r2SCAN meta-GGA run on Ga2Al2SiGeO10 (space group P1) finished: average electron effective mass = 0.40 m_0
DFT (PBEsol) run on ScLuYLaO6 (space group #146) finished: average electron effective mass = 0.58 m_0
PBE+D3(BJ) run on Bi2Te2S, atomically thin sheet finished: average electron effective mass = 0.11 m_0
DFT (PBEsol) run on ordered Al0.25In0.25Ga0.5P0.75As0.25 (space group #6) (remark: doubtful) finished: average electron effective mass = 0.22 m_0
r2SCAN meta-GGA run on ordered Cs0.5K0.5F (space group #123) finished: average electron effective mass = 0.49 m_0
DFT (PBE) run on NbY3O7 (space group #63) (remark: doubtful) finished: average electron effective mass = 1.63 m_0
PBE+D3(BJ) run on ordered Bi2S1.5Se1.5 (space group #12) (remark: doubtful: the gap is so narrow that the bands may be inverted) finished: average electron effective mass = 0.14 m_0
PBE+D3(BJ) run on Zn2HgSe3 (space group #44) finished: average electron effective mass = 0.04 m_0
r2SCAN+D3(BJ) run on CdCl2-type anhydrous magnesium chloride, atomically thin sheet, 2 layers finished: average electron effective mass = 0.38 m_0
r2SCAN+D3(BJ) run on gallium monosulfide (space group #186), atomically thin sheet, 3 layers finished: average electron effective mass = 0.49 m_0
vdW-DF run on ordered Li2Mg0.5Zn0.5Si0.5Ge0.5O4 (space group #6) finished: average electron effective mass = 0.46 m_0
DFT (PBE) run on Sn2GeSeTe2 (space group #11) (remark: doubtful: the gap is so narrow that the bands may be inverted) finished: average electron effective mass = 0.10 m_0
DFT (PBEsol) run on BiAgKCsI4Br2 (space group #119) finished: average electron effective mass = 0.22 m_0
r2SCAN+D3(BJ) run on Al2B2P3N (space group #42) finished: average electron effective mass = 0.36 m_0
DFT (PBE) run on AlInS3 (space group #161) finished: average electron effective mass = 0.14 m_0
DFT-LDA run on ScSbSe2Te (space group R3m) finished: average electron effective mass = 0.55 m_0
r2SCAN meta-GGA run on ordered InP0.6Sb0.4 (space group #8) (remark: doubtful: the gap is so narrow that the bands may be inverted) finished: average electron effective mass = 0.03 m_0
revPBE+D3(BJ) run on delta-gallium monoselenide (space group #186), atomically thin sheet, 4 layers finished: average electron effective mass = 0.14 m_0
DFT (PBE) run on GeSnSiN4 (space group #24) finished: average electron effective mass = 0.24 m_0
WC run on Ca4Cl5F3 (space group #215) finished: average electron effective mass = 0.88 m_0
DFT (PBEsol) run on YSc4Al2InN8 (space group Pm) finished: average electron effective mass = 0.33 m_0
DFT (PBEsol) run on InGaAl2Sb4 (space group Pm) (remark: doubtful: the gap is so narrow that the bands may be inverted) finished: average electron effective mass = 0.04 m_0
DFT (PBEsol) run on Al5InAs4Sb2 (space group C222) finished: average electron effective mass = 0.11 m_0
DFT (PBE) run on BiInCs2Br4Cl2 (space group #139) finished: average electron effective mass = 0.19 m_0